First-principles data

We ran LAK with a full core hole on r2SCAN geometries on an O atom (of a hydroxyl; neighbours Zn at 2.02 Å (which has 4 O), In at 2.19 Å (6 O), In at 2.35 Å (6 O); H at 0.990 Å; 0.99 Å from the defect) at interstitial H (charge +1; as a hydroxyl; nearest metals Zn at 2.3 Å, In at 2.6 Å, In at 2.6 Å, In at 2.6 Å and In at 3.0 Å) in a-In–Ga–Zn–O with cation ratio In:Ga:Zn = 3:1:1 (remark: such values missed their lab check; a learned potential made the glass; the structure isn't a minimum in HSE06; includes a lasting rearrangement of the glass) and found that its change in oxygen K-edge X-ray absorption onset energy from that of the same atom without the defect is 2.20 eV and its O K-edge absorption centroid shift relative to the same atom without the defect is 1.19 eV. When a shorted capacitor of polar (Pca21) Hf0.5Zr0.5O2 (001) between O-ended RuO2(100) electrodes (8 cation planes thick, ordered alloy, rutile RuO2 strained to fit the film, abrupt single-domain model, polarization counted from cubic fluorite, with 1/2 O removed and 1/2 F added for each outermost cation at its top interface, polarized toward the top interface) is calculated with PBEsol on r2SCAN+rVV10 geometries (remark: not checked against measurements; an electrode reconstructed), the internal electric field along the film normal (positive along the polarization) is -7.1 MV/cm. We ran r2SCAN on a defect pair of a F interstitial and a Ca-for-Ga substitution in α-GaN (charge -1, C1 symmetry, local vibrational mode: the 5th highest of 9, mostly of atoms other than the defect's F, in a phonon gap) and found that its normalized kinetic energy distribution (KED) weight in the mode for a neighboring N atom 2.36 Å away from the defect's F is 0.59, its squared amplitude of the normalized mass-weighted eigenvector on a Ca atom 2.18 Å from the defect F is 0.13, its proportion of the vibrational mode's kinetic energy localised on the fluorine of the defect is 0.09 and its squared amplitude of the normalized mass-weighted eigenvector on a Ga atom 2.11 Å from the defect F is 0.03. When an O atom (bonded to 2 In, 1 Ga and 1 Zn; 3.30 Å from the defect) at two interstitial H from a split H2 (charge 0; as one H on metal and a hydroxyl; the metals nearest to either H are In at 1.7 Å, Zn at 2.5 Å, Ga at 2.6 Å, In at 2.6 Å and Ga at 3.0 Å) in a-In–Ga–Zn–O with cation ratio In:Ga:Zn = 2:1:1 is calculated with LAK on r2SCAN geometries (remark: such values missed their lab check; a learned potential made the glass; the structure isn't a minimum in HSE06), the NQCC C_Q for ¹⁷O is -0.91 MHz. We ran r2SCAN molecular dynamics on the N primary knock-on atom (PKA) in BN in F4̄3m, cubic (PKA bonded to 4 B, 184-atom supercell, T = 0 K, recoil about 3° off [110] and 33° from the direction to a bonded neighbor, impact parameter 0.1 Å with the N atom 2.5 Å ahead) (remark: not checked against measurements; from the kinematics of one head-on collision with a free atom) and found that its minimum incident Xe ion energy to transfer the threshold displacement energy (any surviving defect) is 81.5 eV and its minimum incident electron energy to transfer the threshold displacement energy (any surviving defect) is 157 keV. We ran r2SCAN-D4/SMD//B3LYP-D4 on the aqueous cleavage of the Si-Si bond of SiH2(NH2)-SiH3 (a cluster model of silicon-rich nitride) by F⁻ (with 3 extra explicit water molecules and 1 M etchant, via an associative route) (remark: this method missed its lab check) and found that its Gibbs free energy of the third intermediate (adduct) relative to the separated reactants at 25 °C is 18.6 kJ/mol, its Gibbs energy of the fourth transition state relative to the separated reactants (Si-Si breaks, 25 °C) is 43.4 kJ/mol, its Gibbs energy of the fourth intermediate relative to the separated reactants, with the bond broken and a new group on the center, 25 °C is 1.7 kJ/mol, its relative Gibbs energy of TS5 (H transfer, 25 °C, separated reactants = 0) is -1.0 kJ/mol and its Gibbs energy ΔG of the post-reactive complex relative to the reactants at infinite separation (25 °C) is -78.8 kJ/mol. We ran DD-PBE0 on HSE06 geometries on Au on Si's site next to interstitial Cr in diamond cubic Si in Fd-3m (charge 0, spin 3/2, about C3v symmetry, nucleus: Si with 4 Si at 2.36 to 2.42 Å and 1 Cr at 2.75 Å, 2.75 Å from the atom with the most spin, mean of 3 alike) (remark: may be spin-contaminated; sensitive to the k-mesh; the isotropic part lacks core polarization) and found that its isotropic part of the ²⁹Si hyperfine tensor is 2.44 MHz and its b(²⁹Si) (A∥ = a + 2b) is -2.11 MHz. When Cd on Si's site in Si2CN4 in Aea2 is calculated with HSE06 (remark: the carriers may be the host's own; a charge may not be stable; the host's gap may be too narrow), the ε(2-/4-) − E_v is 5.11 eV and the E_c − ε(2-/4-) is 0.68 eV.